Calculations on In1 Lu1 Rh2 (space group Fm3̄m) with r²SCAN yield a shear modulus G of 70 GPa and an elastic modulus (E) of 183 GPa.
With r²SCAN, we obtain for La4NiOs6Pt (space group R-3m) a shear modulus G of 40.9 GPa and an elastic modulus (E) of 114 GPa.